crystal	space group	system	functional	remark	result
rock-salt SnAs	Fm-3m, #225	(110) top surface, current along [1-10], single crystal with fully diffuse surfaces	r²SCAN + a Boltzmann size-effect model	not checked against measurements; its bulk resistivity comes from a calculation that missed its lab check; the phonons aren't converged	square-wire resistivity at 295 K and 5 nm linewidth 30.4 uOhm cm; square-wire resistivity at 295 K and 10 nm linewidth 19.6 uOhm cm; square-wire resistivity at 295 K and 20 nm linewidth 14.2 uOhm cm
a-InGaZnO4 (low density, 4.75 g/cc)	-	O atom (bonded to 2 In and 2 Zn; 2.89 Å from the defect) at interstitial H (charge +1; as a hydroxyl; nearest metals In at 2.6 Å, In at 2.7 Å, Zn at 3.0 Å, Zn at 3.6 Å and Zn at 3.8 Å)	HSE06 on r²SCAN geometries	such values missed their lab check; a learned potential made the glass	¹⁷O quadrupole coupling C_Q (eQV_zz/h) 2.68 MHz
wurtzite ZnO(0001) with a bridging hydroxyl coverage of 5.6 OH/nm²	-	reaction O-GaMe2* + H2O → O-GaMe(OH)* + CH4 (co-reactant's ligand exchange; following O-H* + GaMe3 → O-GaMe2* + CH4; the grafted Ga is bonded to one O and one OH of the surface), 1.08 nm² cell	transition-state theory on rev-vdW-DF2//r²SCAN+rVV10	r2SCAN+rVV10 missed its lab check on barriers; the barrier may be largely the molecule's release from another site; the polar slab has an unscreened field	log10(k/s⁻¹) from the adsorbed state at 400 °C 4.6
4H-SiC(0001) with bilayer-height steps and H termination away from the reaction site	-	reaction SiH2(g) → SiH2* (addition to dangling bonds; the Si atom bridges the two sites) at two neighbouring atoms of a step's edge (bare C and bare C), 2.62 nm² cell	r²SCAN+rVV10	a structure isn't fully relaxed	zero-point energy correction to the transition-state energy relative to the separated reactants 0.19 eV; ΔZPE of reaction (separated reactants → product) 0.20 eV
alpha-quartz SiO2	-	B-As pair (B_Si–As_Si), charge +1, spin 1/2, about C1 symmetry, nucleus: Si with 4 O at 1.59 to 1.70 Å, 1.7 Å from the atom with the most spin	r²SCAN on HSE06 geometries	HSE06, which gave the structure, may spread the hole too far; the isotropic part lacks core polarization	A_iso(²⁹Si) 20.2 MHz; anisotropic part b of the silicon-29 hyperfine interaction (where A∥ = a + 2b) -0.47 MHz
B27-TiB	-	-	r²SCAN + spin-orbit coupling	not checked against measurements	Sharvin conductance per unit area through the (001) plane 0.556 ×10¹⁵ S/m²; Sharvin conductance per unit area through the (100) plane 0.509 ×10¹⁵ S/m²; Sharvin conductance per unit area through the (010) plane 1.02 ×10¹⁵ S/m²; Sharvin conductance per unit area through the (110) plane 0.941 ×10¹⁵ S/m²; Sharvin conductance per unit area through the (101) plane 0.532 ×10¹⁵ S/m²; Sharvin conductance per unit area through the (011) plane 0.896 ×10¹⁵ S/m²
Mo(110), with half a layer of O in threefold hollows (2×1)	-	Hf atom (bonded to 4 O, and to 2 O of the surface) of intact adsorbed Hf(OMe)4, coverage 0.89 per nm²	r²SCAN on r²SCAN+rVV10 geometries	-	ground-state q_Bader(Hf) 2.60 e; Bader charge of Hf with the core hole (hole charge included) 2.70 e; increase in the adsorbate's Bader electron population with the core hole (an overestimate of the charge transfer) 0.56
SiO2 on the (001) surface of relaxed Si0.5Ge0.5	-	O atom (bonded to 2 Si at 1.63 to 1.67 Å with an angle of 117°; 3.1 Å from the defect's centre; 0.4 Å into the amorphous SiO2 from the interface) at a Ge dangling bond (backed by two Si and one Ge) (charge +1; 1.7 Å into the Si0.5Ge0.5 from the interface) in a stack	HSE06 ΔSCF	atoms' shifts narrowly missed their lab check; one small model of the interface; the alloy is an ordered stand-in	ΔBE(O 1s) vs. the interior mean of defect-free amorphous SiO2 -0.85 eV
Ru	P6_3/mmc, #194	N atoms dispersed at random in the lattice interstices, 6.2 per 100 lattice sites	GGA-PBEsol	-	shortest N–N distance 2.58 Å; closest N···Ru contact 1.96 Å; shortest Ru–Ru distance 2.48 Å
RuAl	Pm-3m, #221	Cl at a vacancy trap on the Ru sublattice, Cl next to 8 Al and 3 Ru, including the vacancy's formation, Cl taken from HCl with release of H2, removed Ru referred to the pure element	r²SCAN	not checked against measurements	energy of solution ΔE_sol (ZPE not included) 3.87 eV; zero-point-corrected energy of solution ΔE_sol 3.85 eV
2H-MoTe2	P6_3/mmc, #194	As replacing Mo	DD-RSH-CAM	this method missed its lab check on levels	E_ZPL (hole capture, initial charge -1) 0.64 eV; reorganisation energy λ for hole capture by a centre of charge -1 0.08 eV; luminescence peak if a centre of charge -1 captures a hole radiatively 0.56 eV; photoluminescence linewidth at 300 K for recombination of a valence-band hole with the defect in charge state -1 0.15 eV
gas-phase dissociative ionization e⁻ + InHMeCl → InMeCl⁺ + H + 2 e⁻	-	-	CCSD(T)//ωB97X-D3(BJ)	not checked against measurements	thermochemical threshold at 0 K 9.86 eV
trisilylamine adsorbed on a free monolayer of MoS2, with one top S in 16 missing	-	coverage 0.72 per nm², intact	r²SCAN+rVV10	-	adsorbate charge state from Bader charge analysis (net charge, electron gain negative) 0.00 e; VL shift upon adsorption -0.02 eV
[Ge(OH)6]2- + H4SiO4 = [Ge(H2SiO4)(OH)4]2- + 2 H2O (aqueous)	-	ligand, in any protonation state: silicate	ωB97M-V/SMD//B3LYP-D4 with 12 explicit outer waters	not checked against measurements, and ωB97M-V/SMD's mean absolute error on binding constants is 1.8 log units	log Keq at 25 °C 2.2; standard Gibbs free energy change for the reaction at 25 °C -12.8 kJ/mol
α-Al2O3	R-3c	vacancy of Al, charge +3, spin 2, about C1 symmetry, nucleus: O with 1 O at 1.49 Å and 2 Al at 2.08 to 2.15 Å, 2.67 Å from the atom with the most spin	r²SCAN on HSE06 geometries	a lower, rearranged state exists; the state is in doubt; the ground state is unsure; in a test radical the isotropic part was over 25% off the all-electron value	isotropic ¹⁷O HFCC -7.16 MHz; ¹⁷O anisotropic HFCC A_aniso (A∥ = A_iso + 2A_aniso) 2.83 MHz
monoclinic ZrO2	P2_1/c, #14	vacancy-Hf pair (Vac_Zr–Hf_Zr), in the lowest form on its migration path	HSE06	a rival form or path lies close; not checked against measurements	lowest principal elastic dipole moment at charge -4 and EF = Ev (positive sign: defect expands the lattice) -1.6 eV; median eigenvalue of Pij for q = -4 and EF = Ev (positive = lattice expansion) 9.3 eV; largest principal value of the elastic dipole tensor in charge state -4 with the Fermi level at the VBM (positive for lattice expansion) 20.9 eV
dissociative electron ionisation of isolated CH2FCHF2 (products: CHF2, CH2F⁺, 2 e⁻)	-	parent molecule: 1,1,2-trifluoroethane	ωB97M-V//ωB97X-D3(BJ)	-	thermochemical threshold at 0 K 12.95 eV
HfZrO4	Pc, #7	H-F pair (H_i–F_O), polar orthorhombic phase, Hf and Zr in alternate (001) planes, charge -1, spin 1/2, on the O site with 1 Hf and 2 Zr at a mean 2.11 Å, about C1 symmetry, nucleus: F with 2 Hf at 2.08 to 2.68 Å, 1 H at 2.10 Å, 2 Zr at 2.15 to 2.50 Å and 1 O at 2.38 Å, part of the defect, 2.15 Å from the atom with the most spin	PBEsol on HSE06 geometries	this charge is never the stable one	∫(ρ↑ − ρ↓) dV over the atom's Voronoi cell 0.038 electrons
elementary step CH3CH2NHCH3* + * → CH3CHNHCH3* + H* on Rh(111)	-	-	harmonic transition-state theory on optB88-vdW//rev-vdW-DF2	the same calculation in rev-vdW-DF2 missed its lab check on barriers	200 °C forward rate constant, log10(k/s⁻¹) 6.1; 300 °C forward rate constant, log10(k/s⁻¹) 7.3; 400 °C forward rate constant, log10(k/s⁻¹) 8.1; log10 of the reverse rate constant in s⁻¹ at 300 °C, per site at unit coverages 5.5; log10 of the reactive sticking coefficient at 300 °C 0.0
amorphous TiO2 surface bearing 4.1 OH groups per nm²	-	reaction C6H6N* + H* → aniline at a full inhibitor layer of aniline (bound by aniline + OH* → C6H6N* + H2O; 2.7 per nm²), 1.46 nm² cell	HSE06-D3(BJ)//r²SCAN+rVV10	r2SCAN+rVV10 missed its lab check on layers' densities and losses; one patch of a glass that a learned potential made	barrier height 0.60 eV; reaction energy to the adsorbed products -0.29 eV; reaction energy ΔE, products fully separated 1.33 eV; energy required to desorb the gaseous product 1.62 eV
polar-face SiO2/4H-SiC structure with one C atom near the interface replaced by Si	-	5.8 Å into the 4H-SiC from interface 2, the C face, (000-1), of 4H-SiC against SiO2, at a site bonded to 4 Si	HSE06	one site in one model; this method missed its lab check	effective correlation energy U_eff at charge state +1 0.57 eV
amorphous oxide with a metal composition of In:Ga:Zn = 10:1:1	-	O atom (bonded to 3 In at 2.10 to 2.13 Å), defect-free, quenched sample 4	r²SCAN	such values missed their lab check; a learned potential made the glass	¹⁷O quadrupole coupling C_Q (eQV_zz/h) 3.34 MHz; EFG asymmetry parameter η 0.75
amorphous HfO2 surface bearing 6.7 OH groups per nm²	-	reaction [CH3S]* + Hf(NMe2)4 → NMe2* + [CH3S]Hf(NMe2)3 (Hf(NMe2)4 = tetrakis(dimethylamido)hafnium) at a full inhibitor layer of methanethiol (bound by MeSH + OH* → CH3S* + H2O; 3.3 per nm²), 1.19 nm² cell	r²SCAN+rVV10	not checked against measurements; one patch of a glass that a learned potential made	ΔEr for forming the adsorbed products from the non-interacting reactants -0.90 eV
tetragonal PbTiO3	P4mm	Co on Ti's site, with the pure elements as reservoirs	rev-vdW-DF2 with HSE06 band edges	not checked against measurements	defect formation energy with EF halfway between the VBM and CBM 6.87 eV; defect charge state q (EF at midgap) -1 e
NbAl3	I4/mmm, #139	F at a vacancy trap on the Al sublattice, the lowest of the inequivalent Al sites, F next to 1 Al and 2 Nb, including the vacancy's formation, F taken from HF with release of H2, removed Al referred to the pure element	RPBE on rescaled r²SCAN geometries	not checked against measurements	energy of solution ΔE_sol (ZPE not included) 3.10 eV; solution energy E_sol with r²SCAN ZPE 3.04 eV
TiN(100), bare before modification, with each of 2.8 N per nm² replaced by 2 O	-	0.71 nm² cell	r²SCAN+rVV10	a rebuilt layer, which a real surface needn't reach	nbb,broken per simulation cell 2
silicon (100)-(2×1) with a single fluorine on each dimer atom	-	etch step (*Si)GeF3 + F2(g) → *SiF + GeF4(g) (F2 breaking the last Ge-Si back bond; once the site has reacted with 2 F2; Ge in place of the reacting Si atom), 1.18 nm² cell	r²SCAN+rVV10	not checked against measurements	adsorption energy of the unreacted molecule (negative = exothermic) -0.13 eV; E_rxn, isolated reactants to isolated products -6.17 eV
gaseous Nb(NtBu)Br2	-	name: dibromo(tert-butylimido)niobium	ωB97M-V//ωB97X-D3(BJ)	not checked against measurements; spin-contaminated	E(neutral) − E(anion) with both at the neutral equilibrium geometry 1.54 eV
β-Si3N4	P6_3/m, #176	C-Al pair (C_Si–Al_Si), charge -1, Cs symmetry, local vibrational mode: the 2nd highest of 2, in a phonon gap	PBEsol at r²SCAN's lattice	its lab check passed, but had no case like this	harmonic frequency 772 1/cm
Al	Fm-3m, #225	cleavage along a (111) plane doped with Cr at Al sites, 3.63 Cr per nm² or 1 per 4 primitive cells of the plane, neutral cell, cut between atomic planes 2.30 Å apart	r²SCAN+rVV10 on r²SCAN geometries	the same calculation in r2SCAN missed its lab check	change in relaxed work of separation per Cr atom (bulk-to-surface segregation energy, negative if embrittling) 0.19 eV; relative change in relaxed work of separation with respect to the pure crystal 4.9 %
interstitial N2 in a-In2O3	-	at a site beside a void where it rests at charge 0 as an N2 molecule, with N bonded to no metal, and N bonded to no metal, Fermi level at the conduction band minimum, against N2 gas	r²SCAN	a learned potential made the glass; not checked against measurements; without dispersion; one site in one model	formation energy in charge state 0 0.76 eV
CH3NH(ads) → CH3N(ads) + H(ads) on NiSi(111) with mixed Ni/Si termination	-	-	rev-vdW-DF2	-	transition-state N–H bond length for the bond being broken 1.47 Å; magnitude of the imaginary frequency at the transition state in the rigid-slab approximation 1405 1/cm; net adsorbate charge at the transition state from Bader analysis -1.28 e; ΔE_ZPE‡ for the forward reaction -0.16 eV